Calculated properties

CeNpS$_4$ in P4/mmm was studied in r²SCAN, where its m$_h$ (∥ ab) equals 2.4 m₀ and its m$_h$* (∥ c) equals 3.1 m₀.
CaGa$_2$Br$_6$ in R3 was studied in r²SCAN+rVV10, where its m$_h$ (∥ ab) equals 6.3 m₀ and its m$_h$* (∥ c) equals 2.4 m₀.
PtTeIBr in P2$_1$/m was studied in r²SCAN+rVV10, where its m$_h$* along b equals 0.37 m₀, its effective mass of holes in the [101] direction equals 0.40 m₀ and its hole eff. mass (13° from [10−1]) equals 1.6 m₀.
Within r²SCAN+rVV10, Rb2BaCeS4 in Imma is found to have a m$_h$* along b of 1.1 m₀, a m$_h$* (∥ c) of 1.2 m₀ and a hole effective mass along the a axis of 1.3 m₀.